α-cristobalite SiO2(101) surface with 4.9 single silanol groups per nm², C atom (in C4H9AlO; bonded to H, O and 2 C) of the adsorbed product of the step O-AlMe(OiPr)* + H → O-Al(OiPr)(CH2)* + H2 (earlier: AlMe2(OiPr) monomer binds at O-H and loses Me as CH4), surface coverage 0.61 nm⁻² | PBEsol ΔSCF on r²SCAN+rVV10 geometries (remark: its lab check passed, but had no case like this; the product may have lower forms) | core-level C 1s binding energy (from the vacuum level of the adsorbate-free surface, calibrated to one measured line) 291.78 eV